Simulation summary

Sn$_{6}$Te$_{2}$Se$_{3}$ (space group C2) by r²SCAN => formation energy -0.2 eV/atom
La$_{4}$Cu$_{6}$ZnCdSn$_{8}$ (space group I$\bar{4}$2m) by WC => formation energy -0.5 eV/atom
Ti$_{3}$Zn$_{2}$Ga (space group P4/mmm) by r²SCAN+D3(BJ)+SOC (remark: doubtful: it includes the strain energy of another functional's geometry) => formation energy -0.3 eV/atom
Pd$_{6}$AuSn (space group P$\bar{6}$m2) by LDA (remark: doubtful: it includes the strain energy of another functional's geometry) => formation energy -0.2 eV/atom